Compound & Space group & Case & Functional & Remark & Isotropic ²⁹Si hyperfine coupling a [MHz] & Axial ²⁹Si hyperfine coupling b (A∥ = a + 2b) [MHz] \\
\hline
diamond cubic Si & - & Sn_Si–Ni_i center, charge +1, spin 1/2, about Cs symmetry, nucleus: Si with 4 Si at 2.34 to 2.36 Å, 4.57 Å from the atom with the most spin, mean of 2 alike & DD-PBE0 on HSE06 geometries & sensitive to the k-mesh; the isotropic part lacks core polarization & -2.51 & -3.01 \\
alpha-quartz SiO2 & P3_221, #154 & S_O–Va_Si center, charge -1, spin 1/2, about C1 symmetry, nucleus: Si with 4 O at 1.62 to 1.83 Å and 1 S at 2.26 Å, 2.26 Å from the atom with the most spin & HSE06 & this charge is never the stable one; the isotropic part lacks core polarization & 17.2 & -1.09 \\
4H-SiC & P63mc & B on C's site next to P on Si's site, 4H polytype, charge +1, spin 1/2, on the quasi-cubic site of C and the quasi-cubic site of Si, about C1 symmetry, nucleus: Si with 3 C at 1.88 to 1.90 Å and 1 B at 1.95 Å, 1.95 Å from the atom with the most spin & PBEsol on HSE06 geometries & the isotropic part lacks core polarization & 11.4 & 0.34 \\
beta-Si3N4 & P63/m & Al on Si's site next to Al on Si's site, charge -1, spin 1/2, about Cs symmetry, nucleus: Si with 4 N at 1.72 to 1.73 Å, 1.73 Å from the atom with the most spin & DD-PBE0 on HSE06 geometries & the isotropic part lacks core polarization & 30.1 & 0.38 \\
HfSiO4 & I4_1/amd, #141 & Si_Hf–Va_Hf center, charge 0, spin 1, about C1 symmetry, nucleus: Si with 4 O at 1.59 to 1.67 Å, part of the defect, 3.97 Å from the atom with the most spin & DD-PBE0 on HSE06 geometries & the isotropic part lacks core polarization & 0.05 & -0.21 \\
zircon-type ZrSiO4 & - & Va_O–H_i center, charge -2, spin 1/2, about C1 symmetry, nucleus: Si with 3 O at 1.70 to 1.72 Å, 2.75 Å from the atom with the most spin & HSE06 & the isotropic part lacks core polarization & 60.1 & -4.56 \\